We ran r2SCAN meta-GGA on ScCoGa2 (space group Pnma, orthorhombic) and found that its ⟨ε2^inter⟩ (800–2500 nm) is 30.

When KAuTe (space group Pmma, orthorhombic) is calculated with r2SCAN+rVV10, the Bader volume averaged over K sites is 22.3 Å^3, the Bader volume averaged over Au sites is 31.3 Å^3 and the Bader volume averaged over Te sites is 44.9 Å^3.